Simulation summary

| formula | case | functional | remark | BE(Hf 4f7/2) relative to E_vac of the surface prior to adsorption (single-line experimental calibration) [eV] |
|---|---|---|---|---|
| hydroxylated monoclinic HfO2(-111), with 2.3 terminal OH and 2.3 bridging OH per nm² | surface Hf atom (bonded to 6 O, and to Cl of the adsorbate; 1.6 Å below the adsorbate-free surface's top heavy atom) beside intact adsorbed MoO2Cl2, coverage 0.76 per nm² | r2SCAN ΔSCF on r2SCAN+rVV10 geometries | its lab check passed, but had no case like this; its calibration, in a metal, may not carry over; less sure for a transition metal in a compound | 21.51 |